Simulation summary

[PET-MAD-S 1.6 (machine-learned potential)] Ba₂ZrTiO₆ (barium zirconium titanium oxide) (P4/mmm, no. 123), +0.5% biaxial strain in the (100) plane (remark: without LO-TO splitting): highest Γ-point phonon frequency = 673 1/cm
[PET-OMat-S (machine-learned potential)] Si, ultrathin sheet (remark: without LO-TO splitting): highest Γ-point phonon frequency = 574 1/cm